DFT results

r2SCAN+rVV10 gives Tl2MgSiSe4 (Cm) a net moment of 0.00 μB per atom. r2SCAN+rVV10 gives CsNaAsH (P3m1) a net moment of 0.00 μB per atom. r2SCAN meta-GGA predicts that NiNa2P2 (Cmcm) has a net moment of 0.00 μB per atom. r2SCAN+rVV10 predicts that CaMgC3P (R-3m) has a net moment of 0.00 μB per atom.